Computed values

Q: What does HSE06 give for Al on Si's site next to B on Si's site in 3C-SiC (space group F-43m) (3C polytype, charge -1, spin 1/2, about Cs symmetry, nucleus: C with 1 B at 1.86 Å and 3 Si at 1.88 to 1.89 Å, 2.74 Å from the atom with the most spin)?
A: The ¹³C hyperfine tensor eigenvalue with the smallest absolute value is 41.3 MHz, the A(¹³C) principal value (second largest in magnitude) is 41.4 MHz, the principal ¹³C hyperfine coupling constant of largest magnitude is 86.7 MHz and the part of the ¹³C hyperfine constant a_iso due to core-electron spin polarization is -16.4 MHz.